DFT results

| compound | space group | method | result |
|---|---|---|---|
| Fe2Ba3O6 | I4/mmm | r2SCAN+U | energy of formation -2.5 eV per atom |
| Ga4Co3Mn | I4/mmm | r²SCAN | density 8.62 g/cm³; energy above competing phases 95 meV/atom; cohesive energy 3.72 eV/atom; states at Fermi level 0.35 per eV per atom |
| Be2ZnTe3 | Cc | HSE06 | volume 24 Å³ per atom |
| CrAl3O6 | R3 | r2SCAN+U | density 4.31 g/cm³; energy above competing phases 16 meV/atom |